crystal	case	method	remark	undoped-host energy of the Γ–Z conduction valley 0.21 of the way from Γ toward Z, measured from the CBM [eV]	change in the conduction valley energy at 0.21 of the Γ→Z path relative to the band edge due to doping [eV]	height of the R conduction valley above the conduction band minimum, undoped host [eV]	change on doping in the energy of the conduction valley at R relative to the band edge [eV]
InAlP₂ (P-4m2) with Si replacing 1.56% of the P atoms, i.e. 3.4×10²⁰ Si atoms per cm³	non-SOC calculation, ordered alloy host at its undoped r2SCAN lattice constants, periodic neutral impurity array	TASK on r2SCAN geometries	not checked against measurements	0.109	0.000	0.103	0.006